Simulation summary

cubic Fe$_3$Rh intermetallic in Fm-3m, no. 225, (210) slab / r²SCAN / E$_{vac}$ − E$_F$: 4.23 eV